Calculated properties

CH2F⁻ + CF2 fragmentation channel in DEA to gaseous CH2FCF2, parent molecule: 1,1,2-trifluoroethyl radical / ωB97M-V//ωB97X-D3(BJ) (remark: not checked against measurements) / thermochemical threshold Eth(0 K) 2.12 eV
the gas-phase dissociative ionization e⁻ + MoO2(OH)2 → MoO(OH)2 + O⁺ + 2 e⁻ / B2GP-PLYP-D3(BJ)//ωB97X-D3(BJ) (remark: not checked against measurements; a ground state's spin is unsure) / thermochemical threshold Eth(0 K) 20.46 eV
gas-phase dissociative electron attachment e⁻ + Me2S2 → CH3SS + CH3⁻, parent molecule: dimethyl disulfide / ωB97M-V//ωB97X-D3(BJ) (remark: not checked against measurements) / thermochemical threshold Eth(0 K) 2.45 eV
SiCl⁻ formation through loss of neutral NCO in DEA to gaseous SiCl(NCO) / ωB97M-V//ωB97X-D3(BJ) (remark: not checked against measurements) / thermochemical threshold Eth(0 K) 3.66 eV
the gas-phase dissociative electron attachment e⁻ + MoCl5(NHtBu) → MoCl4(NHtBu)⁻ + Cl / r²SCAN-D4//ωB97X-D3(BJ) (remark: not checked against measurements; the neutral has a lower form) / thermochemical threshold Eth(0 K) -1.85 eV
gas-phase dissociative electron attachment e⁻ + AlMeI2 → AlI2 + CH3⁻ / B2GP-PLYP-D3(BJ)//ωB97X-D3(BJ) (remark: not checked against measurements) / thermochemical threshold Eth(0 K) 3.36 eV
gas-phase ion-pair formation e⁻ + TaCl(NMe2) → TaCl⁺ + NMe2⁻ + e⁻ / CCSD(T)//ωB97X-D3(BJ) (remark: not checked against measurements; a ground state's spin is unsure) / thermochemical threshold Eth(0 K) 11.33 eV
gas-phase dissociative ionization e⁻ + SiHMe(OEt)2 → SiMe(OEt)2⁺ + H + 2 e⁻ / B2GP-PLYP-D3(BJ)//ωB97X-D3(BJ) (remark: not checked against measurements) / thermochemical threshold Eth(0 K) 9.65 eV
dipolar dissociation (DD) channel e⁻ + LaCl3(C2H4) → Cl⁻ + [LaCl2(C2H4)]⁺ + e⁻ (gas phase) / B2GP-PLYP-D3(BJ)//ωB97X-D3(BJ) (remark: not checked against measurements) / thermochemical threshold Eth(0 K) 7.43 eV
gas-phase ion-pair formation e⁻ + BHEt → BEt⁺ (rearranged) + H⁻ + e⁻ / PBE0-D3(BJ)//ωB97X-D3(BJ) (remark: not checked against measurements) / thermochemical threshold Eth(0 K) 10.94 eV
the gas-phase dissociative electron attachment e⁻ + Ge(SH) → Ge + SH⁻ / PBE0-D3(BJ)//ωB97X-D3(BJ) (remark: not checked against measurements; an atom's spin-orbit lowering may be too small) / thermochemical threshold Eth(0 K) 1.19 eV
gas-phase ion-pair formation e⁻ + TiCp(OH)2 → TiCp(OH)⁺ + OH⁻ + e⁻ / r²SCAN-D4//ωB97X-D3(BJ) (remark: not checked against measurements) / thermochemical threshold Eth(0 K) 9.39 eV
gas-phase dissociative ionization e⁻ + IrMeCl2 → IrMeCl + Cl⁺ + 2 e⁻ / PBE0-D3(BJ)//ωB97X-D3(BJ) (remark: not checked against measurements; a ground state's spin is unsure) / thermochemical threshold Eth(0 K) 16.68 eV
the gas-phase dissociative ionization e⁻ + Si(GeH3)F3 → SiF3⁺ + GeH3 + 2 e⁻ / CCSD(T)//ωB97X-D3(BJ) (remark: not checked against measurements) / thermochemical threshold Eth(0 K) 12.50 eV
dipolar dissociation (DD) channel e⁻ + SbCl3(OH2) → Cl⁻ + [SbCl2(OH2)]⁺ + e⁻ (gas phase) / r²SCAN-D4//ωB97X-D3(BJ) (remark: not checked against measurements) / thermochemical threshold Eth(0 K) 7.05 eV
Cl-loss channel forming CHI2⁻ in DEA to gaseous CHClI2 / r²SCAN-D4//ωB97X-D3(BJ) (remark: not checked against measurements) / thermochemical threshold Eth(0 K) 1.15 eV
the gas-phase dissociative ionization e⁻ + SnH2(vinyl) → SnH(vinyl) + H⁺ + 2 e⁻ / PBE0-D3(BJ)//ωB97X-D3(BJ) (remark: not checked against measurements) / thermochemical threshold Eth(0 K) 15.56 eV
the gas-phase dissociative ionization e⁻ + InF3(NHMe2) → InF2(NHMe2)⁺ + F + 2 e⁻ / B2GP-PLYP-D3(BJ)//ωB97X-D3(BJ) (remark: not checked against measurements) / thermochemical threshold Eth(0 K) 12.03 eV
gas-phase dissociative ionization e⁻ + SnH2Me2 → SnH2Me + CH3⁺ + 2 e⁻ / r²SCAN-D4//ωB97X-D3(BJ) (remark: not checked against measurements) / thermochemical threshold Eth(0 K) 12.83 eV
gas-phase dissociative ionization e⁻ + Ru(dmbd)(CO) → Ru(dmbd) + CO⁺ + 2 e⁻, dmbd: 2,3-dimethylbutadiene / ωB97M-V//ωB97X-D3(BJ) (remark: not checked against measurements) / thermochemical threshold Eth(0 K) 16.28 eV
gas-phase dissociative ionization e⁻ + SiF(OEt) → SiF + OEt⁺ (rearranged) + 2 e⁻ / PBE0-D3(BJ)//ωB97X-D3(BJ) (remark: not checked against measurements) / thermochemical threshold Eth(0 K) 11.11 eV
gas-phase dissociative ionization e⁻ + SbEtCl2 → SbCl2 + C2H5⁺ + 2 e⁻ / CCSD(T)//ωB97X-D3(BJ) (remark: not checked against measurements) / thermochemical threshold Eth(0 K) 10.51 eV
Cl-loss channel forming BCl(NH2)⁻ in DEA to gaseous BCl2(NH2) / CCSD(T)//ωB97X-D3(BJ) (remark: not checked against measurements) / thermochemical threshold Eth(0 K) 4.42 eV
gas-phase dissociative ionization e⁻ + SnCl3(OiPr) → SnCl2(OiPr) + Cl⁺ + 2 e⁻ / PBE0-D3(BJ)//ωB97X-D3(BJ) (remark: not checked against measurements) / thermochemical threshold Eth(0 K) 16.49 eV